Simulation summary

Formula & Space group & System & Method & Remark & Binding energy of one added Cd atom [eV] \\
\hline
ordered MgTe$_{0.75}$S$_{0.25}$ & Pmm2 & Cd interstitial defect & r²SCAN+rVV10 & with the framework broken & -1.99 \\